DFT results

| Formula | Space group | Functional | Cell volume per atom [Å3/atom] |
|---|---|---|---|
| MoVTi<sub>3</sub> | C2/m, no. 12 | DFT-r2SCAN | 16.1 |